DFT (r2SCAN) gives Ba2MgS3 (space group P-3m1) a minimum optical phonon frequency ω_min at the Γ point (imaginary modes negative) of 66.15 cm⁻¹. DFT (PBEsol) predicts that LiLuTe2 (space group P-3m1) has a total (electronic + ionic) dielectric constant of 19.7.